{"formula": "La6Sb2As3Te", "sg": "C2/m", "xc": "r²SCAN+rVV10", "stiffness coefficient c44 [GPa]": 65.9, "stiffness coefficient c55 [GPa]": 32.3, "stiffness coefficient c66 [GPa]": 28.2, "stiffness coefficient c15 [GPa]": 17.3, "stiffness coefficient c25 [GPa]": -9.7, "stiffness coefficient c35 [GPa]": -8.2}
{"formula": "Br8CaLi2Np", "sg": "P-1, #2", "xc": "HSE06", "calculated bandgap [eV]": 2.86}
{"formula": "AsF6NS2", "sg": "C2/m, #12", "xc": "r²SCAN+rVV10", "E(VB) − E(VB−1) [eV]": 0.10}
{"formula": "Ge4Pd", "sg": "Ccce, #68", "xc": "r2SCAN", "hyperbolic spectral bandwidth Δ(ħω) [eV]": 0.00, "avg. Im ε_inter for λ from 800 to 2500 nm": 72}
{"formula": "AuCu4Zn4", "sg": "I4/mmm, #139", "xc": "r2SCAN", "CIE 1976 lightness": 83, "CIE 1976 a* coordinate": 11, "CIE b*": 2, "metric chroma C*_ab": 11}
{"formula": "ZrPt2Cu", "sg": "Pmmn", "xc": "r2SCAN", "reflectivity at 450 nm [%]": 52, "reflectivity at 550 nm [%]": 55, "reflectivity at 633 nm [%]": 56, "reflectivity at 650 nm [%]": 56}
{"formula": "C9H7N3O", "sg": "C2/c, #15", "xc": "r²SCAN+rVV10", "conduction-band effective mass along a [m0]": 2.1, "electron effective mass along the b axis [m0]": 12, "conduction-band effective mass normal to the (001) plane [m0]": 13}
{"formula": "Bi3Se6Y", "sg": "P2_1/m, #11", "xc": "r²SCAN+rVV10 shifted to the HSE06 gap", "RI at 589 nm (32° from the c axis)": 4.33, "refractive index along the b axis at 589 nm": 4.36, "589 nm refractive index along an indicatrix axis inclined at 15° to a": 4.59}